A W atom (bonded to 5 Cl, and to 2 Si and 2 Ni of the surface) of intact adsorbed WCl5 on clean NiSi(010) (Pnma setting, b the shortest axis) (coverage 0.89 per nm²) was studied in PBEsol ΔSCF on r2SCAN+rVV10 geometries (remark: its lab check passed, but had no case like this; the thin slab distorts; the surface is metastable, as it has a lower form; its calibration, in a metal, may not carry over; at best metastable, as a reacted form is lower; about the mean of a spin-split line; less sure for a transition metal in a compound), where its BE(W 4f7/2) relative to the Fermi edge with single-line experimental calibration equals 31.92 eV.
A surface W atom (bonded to H, O and 10 W, and to Si of the adsorbate; 1.1 Å below the adsorbate-free surface's top heavy atom) beside the adsorbed product of the step SiH3(NiPr2) → SiH3* + NiPr2* on W(110), with half a layer of O in threefold hollows (2×1) (coverage 0.88 per nm²) was studied in r2SCAN ΔSCF on r2SCAN+rVV10 geometries (remark: its lab check passed, but had no case like this; the product may have lower forms), where its BE(W 4f7/2) relative to the Fermi edge with single-line experimental calibration equals 31.50 eV, its W 4f7/2 binding energy shift relative to the substrate peak equals 0.11 eV, its initial-state contribution to the W 4f7/2 core-level shift relative to the substrate peak equals 0.22 eV and its ΔBE_final(W 4f7/2) vs. substrate peak equals -0.11 eV.